Calculated properties

Task: estimate the r2SCAN with the coupling to phonons result for NbMoB2 in Amm2 (spin-orbit: if heavy).
Answer: Sommerfeld coefficient γ in r2SCAN, with any correction for spin-orbit coupling 5.84 mJ/(mol K²)

Q: What does r2SCAN with the coupling to phonons give for Sc8As4Se3 in C2/m?
A: The Sommerfeld coefficient γ in r2SCAN, with any correction for spin-orbit coupling is 22.39 mJ/(mol K²).

Task: estimate the r2SCAN with the coupling to phonons result for La2MgIn8 in P4/mmm.
Answer: Sommerfeld coefficient γ in r2SCAN, with any correction for spin-orbit coupling 19.45 mJ/(mol K²)

Task: estimate the Eliashberg theory (on r2SCAN's linear response, with PBEsol's spin-orbit correction) result for MgNi2Sn2 in Pmmn.
Answer: Sommerfeld coefficient γ in r2SCAN, with any correction for spin-orbit coupling 5.45 mJ/(mol K²), superconducting temperature by anisotropic Eliashberg theory in r2SCAN, with any correction for spin-orbit coupling 0.0 K, electron-phonon coupling λ 0.27, superconducting temperature by isotropic Eliashberg theory 0.0 K, product of λ and the phonons' mean square energy in r2SCAN, with any correction for spin-orbit coupling 73 meV² and logarithmic mean energy of the phonons that couple in r2SCAN, with any correction for spin-orbit coupling 13.6 meV

Task: estimate the Eliashberg theory (on r2SCAN's linear response, with PBEsol's spin-orbit correction) result for Zr4Si3Sb5 in P-4m2.
Answer: Sommerfeld coefficient γ in r2SCAN, with any correction for spin-orbit coupling 10.83 mJ/(mol K²), superconducting temperature by anisotropic Eliashberg theory in r2SCAN, with any correction for spin-orbit coupling 0.0 K, electron-phonon coupling λ 0.33, superconducting temperature by isotropic Eliashberg theory 0.0 K, product of λ and the phonons' mean square energy in r2SCAN, with any correction for spin-orbit coupling 148 meV² and logarithmic mean energy of the phonons that couple in r2SCAN, with any correction for spin-orbit coupling 18.2 meV

Q: What does r2SCAN with the coupling to phonons give for Zr3GaN in Cmcm?
A: The Sommerfeld coefficient γ in r2SCAN, with any correction for spin-orbit coupling is 8.53 mJ/(mol K²).

Task: estimate the r2SCAN with the coupling to phonons result for V3Al2C in P4132.
Answer: Sommerfeld coefficient γ in r2SCAN, with any correction for spin-orbit coupling 10.52 mJ/(mol K²)

Task: estimate the r2SCAN with the coupling to phonons result for Sc2Ti2N3 in R-3m (spin-orbit: if heavy).
Answer: Sommerfeld coefficient γ in r2SCAN, with any correction for spin-orbit coupling 7.75 mJ/(mol K²)

Q: What does r2SCAN with the coupling to phonons give for Na3BaGe3 in P63/m?
A: The Sommerfeld coefficient γ in r2SCAN, with any correction for spin-orbit coupling is 11.51 mJ/(mol K²).

Task: estimate the Eliashberg theory (on r2SCAN's linear response, with PBEsol's spin-orbit correction) result for NbVW2 in Immm.
Answer: Sommerfeld coefficient γ in r2SCAN, with any correction for spin-orbit coupling 11.01 mJ/(mol K²), superconducting temperature by anisotropic Eliashberg theory in r2SCAN, with any correction for spin-orbit coupling 0.7 K, electron-phonon coupling λ in r2SCAN, with any correction for spin-orbit coupling 0.43, superconducting temperature by isotropic Eliashberg theory in r2SCAN, with any correction for spin-orbit coupling 0.5 K, London penetration depth without defects in r2SCAN, with any correction for spin-orbit coupling 35 nm and coherence length without defects in r2SCAN, with any correction for spin-orbit coupling 1026 nm

Q: What does r2SCAN with the coupling to phonons give for NaBaSi in Cmcm?
A: The Sommerfeld coefficient γ in r2SCAN, with any correction for spin-orbit coupling is 3.06 mJ/(mol K²).

Task: estimate the r2SCAN with the coupling to phonons result for B2 YCd in Pm-3m.
Answer: Sommerfeld coefficient γ in r2SCAN, with any correction for spin-orbit coupling 5.13 mJ/(mol K²)

Task: estimate the r2SCAN with the coupling to phonons result for Ti3GaC2 in P63/mmc.
Answer: Sommerfeld coefficient γ in r2SCAN, with any correction for spin-orbit coupling 4.83 mJ/(mol K²)

Q: What does r2SCAN with the coupling to phonons give for SrLaGa3 in Cmcm?
A: The Sommerfeld coefficient γ in r2SCAN, with any correction for spin-orbit coupling is 9.42 mJ/(mol K²).

Task: estimate the r2SCAN with the coupling to phonons result for LaMg11Rh in C2/m.
Answer: Sommerfeld coefficient γ in r2SCAN, with any correction for spin-orbit coupling 20.32 mJ/(mol K²)

Q: What does Eliashberg theory (on r2SCAN's linear response, with PBEsol's spin-orbit correction) give for Zr2TaC2 in C2/c?
A: The Sommerfeld coefficient γ in r2SCAN, with any correction for spin-orbit coupling is 5.07 mJ/(mol K²), the superconducting temperature by anisotropic Eliashberg theory in r2SCAN, with any correction for spin-orbit coupling is 0.2 K, the electron-phonon coupling λ is 0.34, the superconducting temperature by isotropic Eliashberg theory in r2SCAN, with any correction for spin-orbit coupling is 0.1 K, the London penetration depth without defects in r2SCAN, with any correction for spin-orbit coupling is 64 nm and the coherence length without defects in r2SCAN, with any correction for spin-orbit coupling is 4336 nm.